At the PBE0-D3(BJ)//ωB97X-D3(BJ) level, the gas-phase dissociation GaMe3(NH3) → GaMe2(NH3) + CH3 (remark: not checked against measurements) shows a bond dissociation energy (BDE) at 0 K of 3.23 eV.
At the transition-state theory on ωB97M-V//r2SCAN+rVV10 level, the reaction OH* + tBuCOOH → O2CtBu* + H2O (tBuCOOH = pivalic acid) on non-crystalline HfO2 with 6.7 surface OH groups per square nanometer (1.19 nm² surface unit cell, gas-phase pressure of 10 Pa) (remark: r2SCAN+rVV10 missed its lab check on sticking probabilities; an upper limit; no saddle was found; one patch of a glass that a learned potential made; other bonds change too; with estimated vibrations) shows a log10 of net reaction events per site per second at 150 °C, disregarding competing reactions of 4.4, a log10 of net reaction events per site per second at 250 °C, disregarding competing reactions of 4.4, a log10 of net reaction events per site per second at 350 °C, disregarding competing reactions of 4.3 and a log10 of net reaction events per site per second at 450 °C, disregarding competing reactions of 4.3.
At the harmonic transition-state theory on r2SCAN+rVV10//rev-vdW-DF2 level, CCHCH2CCCH2CH2CO(ads) → CCHCHCCCH2CH2CO(ads) + H(ads) on the Ru(0001) surface (remark: the same calculation in rev-vdW-DF2 missed its lab check on barriers) shows a decadic logarithm of the forward rate coefficient in s⁻¹ at 200 °C of 9.5, a decadic logarithm of the forward rate coefficient in s⁻¹ at 300 °C of 10.2, a decadic logarithm of the forward rate coefficient in s⁻¹ at 400 °C of 10.7 and a log10(k_rev/s⁻¹) at 300 °C, per site at unit coverages of 5.8.
At the scalar-relativistic r2SCAN level, the isolated neutral Ar–Bi diatomic system (lowest electronic state found, relative to the separated-atom limit) (remark: not checked against measurements; lacks spin-orbit coupling, which matters here) shows an interatomic potential at 2.8 Å of 0.699 eV, an interatomic potential at 3 Å of 0.376 eV, an interatomic potential at 3.25 Å of 0.164 eV, an interatomic potential at 3.5 Å of 0.065 eV and an interatomic potential at 3.75 Å of 0.020 eV.
At the PBEsol (partly with r2SCAN force constants) + T-matrix and Boltzmann transport level, the O_P defect in zinc-blende BP (F-43m, #216) (charge state -1, off-center O, free-carrier scattering neglected, defect concentration 1×10²⁰ cm⁻³) (remark: the same calculation in r2SCAN missed its lab check on dopants that give free carriers; from a small supercell, whose images affect the defect strongly) shows a LTC at 300 K with the defect modelled solely by its mass difference ΔM of 404 W/mK and a lattice thermal conductivity at 300 K with defect scattering from force-constant changes only of 141 W/mK.
At the r2SCAN-D4//PBE0-D3(BJ) level, the gas-phase reaction SiH3OCH(CH2N(CH3)2)(CH3) → CH3N(CH3)CH2C(CH3)O + SiH4 (remark: not checked against measurements) shows a ΔH_rxn at 298 K of 143.7 kJ/mol.
According to r2SCAN+rVV10, t-ZrO2(100) (space group P42/nmc) between Ti-terminated TiN(111) electrodes in short circuit (8 cation planes thick, clamped to the polar phase's lattice, pseudocubic indices, fourfold axis in the plane along the polar phase's long axis, rock-salt TiN strained to fit the film, abrupt single-domain model, at the narrower of its two interfaces) (remark: not checked against measurements) has a N_contacts/A for O(film)–Ti(electrode) of 22.5 per nm², a shortest O(film)–Ti(electrode) distance of 2.09 angstrom, an interatomic distance averaged over O(film)···Ti(electrode) contacts of 2.17 angstrom, a N_contacts/A for Zr(film)–Ti(electrode) of 26.3 per nm², a shortest Zr(film)–Ti(electrode) distance of 2.86 angstrom and an interatomic distance averaged over Zr(film)···Ti(electrode) contacts of 3.35 angstrom.
According to DFT-PBEsol, antipolar orthorhombic (Pbca) Hf0.5Zr0.5O2 with Sc on 6.25% of the cation sites and compensating vacancies on 1.56% of the O sites (clamped to the polar phase's (001) plane at +2% biaxial strain, in its own lowest orientation, one quasi-random Hf15Zr15Sc2O63 cell) (remark: not checked against measurements) has a total energy difference with respect to the Pca2_1 ferroelectric film of -20.9 meV per formula unit.
At the rev-vdW-DF2 level, an ordered monolayer of the phosphonic acid C4H11O3P (R-PO(OH)2 → RPO3H* + ½ H2, R = butyl) on bare Cu(111) substrate (packing density 4.55 molecules/nm², 1 per supercell) (remark: this kind of calculation missed its lab check) shows a d_SAM (top uncoated-surface atom to top adsorbate atom, excl. H) of 7.8 angstrom.
According to PBEsol ΔSCF on r2SCAN+rVV10 geometries, a surface W atom (bonded to H and 10 W; level with the adsorbate-free surface's top heavy atom; one of 2 alike) beside reacted MeSH (split into CH3S (on W) and H (on W)) on adsorbate-free W(110) (0.88 nm⁻² coverage) (remark: its lab check passed, but had no case like this; other products may be lower) has a W 4f7/2 binding energy (referenced to the Fermi level, calibrated to one measured line) of 31.20 eV and a ΔEB(W 4f7/2) relative to the substrate line of -0.19 eV.
At the binary-encounter-Bethe (BEB) theory on Hartree-Fock orbitals with an ωB97M-V threshold level, gaseous LuBr3 (name: lutetium tribromide) (remark: not checked against measurements; Hartree-Fock's electronic state may differ from DFT's) shows an electron-impact TICS at 100 eV of 14.3 Å², an electron-impact TICS at 200 eV of 11.1 Å², an electron-impact TICS at 500 eV of 6.59 Å² and an electron-impact TICS at 1000 eV of 4.12 Å².
According to transition-state theory on ωB97M(2)//PBE0-D3(BJ), the gas-phase reaction V(NMe2)4 + HF → VF(NMe2)3 + HNMe2 (remark: not checked against measurements; the reactants first form a complex; the barrier from the reactants' complex may be much higher) has a lg(k′/s⁻¹) at 200 °C and 100 Pa coreactant partial pressure, pseudo-first-order of 6.1, a lg(k′/s⁻¹) at 300 °C and 100 Pa coreactant partial pressure, pseudo-first-order of 5.5 and a lg(k′/s⁻¹) at 400 °C and 100 Pa coreactant partial pressure, pseudo-first-order of 5.1.